Computed values

antifluorite Li2S, +3.6% biaxial strain in the (110) plane; revPBE+D3(BJ); E(ε) − E(0): 11.90 meV/atom; average in-plane normal stress (+ tensile, − compressive): 3.604 GPa
ordered WS0.75Se1.25 [Cm], -3% uniaxial strain along [010]; GFN1-xTB (tight binding); E(ε) − E(0): 10.40 meV/atom; uniaxial stress (+ tensile, − compressive): -6.424 GPa